intermetallic Ca3MgAg2 (P4/mmm, tetragonal) was studied in r2SCAN meta-GGA, where its colour CIELAB (L*) equals 82, its colour CIELAB (a*) equals 5, its colour CIELAB (b*) equals 1 and its colour CIELAB (C*) equals 5.